Computed values

yttrium aluminum garnet (Y3Al5O12), P_i, Δμi = 0 for all elements, relative to the elemental phases / hybrid DFT (HSE06) (remark: a lower state may be missing; the guest may have taken a host atom's site; not checked against measurements) / formation energy with Fermi level at valence band top (charge -3): 22.53 eV
free pair of neutral sulfur and niobium atoms, lowest state found, impact parameter b = 0, vs. Ecm / scalar-relativistic r2SCAN (remark: not checked against measurements) / distance of closest approach (at 1 eV): 1.642 Å / distance of closest approach (at 3 eV): 1.592 Å / distance of closest approach (at 10 eV): 1.471 Å / distance of closest approach (at 30 eV): 1.285 Å / distance of closest approach (at 100 eV): 1.027 Å / distance of closest approach (at 300 eV): 0.783 Å
amorphous InGaZnO4 surface at a coverage of 6.9 OH per nm², B atom (in B2H5; bonded to 4 H and B) of reacted B2H6 (split into B2H5 (on O) and H (on Ga)), areal coverage of 0.86 per square nanometer / r2SCAN ΔSCF on r2SCAN+rVV10 geometries (remark: its lab check passed, but had no case like this; one small patch, and a learned potential made the glass; the surface is metastable, as it has a lower form; other products may be lower) / core-level B 1s binding energy (from the vacuum level of the adsorbate-free surface, calibrated to one measured line): 194.73 eV
Zn at the (11-21)[1-100] symmetric tilt grain boundary of hcp Ru, solute coverage of one atom per 0.84 nm² / DFT (r2SCAN) (remark: only its sign was checked against measurements; the host has moments that may be an artifact) / Rice-Wang change in the work of separation per solute atom (negative if embrittling) (solute left where the cleavage finds it): -1.23 eV / change in the work of separation per area (solute left where the cleavage finds it): -0.24 J/m²
hydroxylated monoclinic HfO2(-111) with 2.3 terminal and 2.3 bridging OH/nm², reaction O-H* + HfCp(NMe2)3 → O-Hf(NMe2)3* + CpH (first ligand exchange), 1.31 nm² slab cell / rev-vdW-DF2//r2SCAN+rVV10 (remark: r2SCAN+rVV10 missed its lab check on barriers; a higher saddle may lie on the way; a lower path may exist) / activation barrier (from the adsorbed state): 0.61 eV / transition-state energy (relative to the separated reactants): -0.19 eV / reverse barrier (from the adsorbed products): 2.44 eV / overall barrier (largest rise from any state to a later one, desorption included): 0.61 eV
a-Al2O3 with a surface OH coverage of 7.2 per nm², MoF6 adsorbed on a full inhibitor layer of bis(dimethylamino)dimethylsilane (bound by SiMe2(NMe2)2 + H* → SiC4H12N* + C2H7N; 1.8 per nm²), less one molecule per cell,, lateral cell area: 1.11 nm² / r2SCAN+rVV10 (remark: not checked against measurements; includes a rearrangement of the surface; one patch of a glass that a learned potential made; the slab has a lower form) / molecular adsorption energy (negative if bound): -1.27 eV
bare Cu(111), reaction BuNH2 → C4H10N* + H* (by C-H scission; BuNH2 = butylamine), 0.88 nm² cell, gas at 10 Pa / transition-state theory on optB88-vdW//r2SCAN+rVV10 (remark: r2SCAN+rVV10 missed its lab check on sticking probabilities; the product is barely a minimum) / log10 of the reverse rate constant in s⁻¹ (250 °C): 12.5
metathesis reaction Al(CH3)2Cl + AlH(CH3)2 → AlH(CH3)Cl + Al(CH3)3 in the gas phase / collision-limit rate theory on PW6B95-D3(BJ)//ωB97X-D3(BJ) (remark: not checked against measurements; no saddle was found, and the real rate may be far lower; the pair may be trapped as a complex) / log10 of an upper bound on the rate constant in cm³ molecule⁻¹ s⁻¹ (100 °C, high-pressure limit): -10.4 / log10 of an upper bound on the rate constant in cm³ molecule⁻¹ s⁻¹ (200 °C, high-pressure limit): -10.3 / log10 of an upper bound on the rate constant in cm³ molecule⁻¹ s⁻¹ (300 °C, high-pressure limit): -10.1 / log10 of an upper bound on the rate constant in cm³ molecule⁻¹ s⁻¹ (400 °C, high-pressure limit): -10.1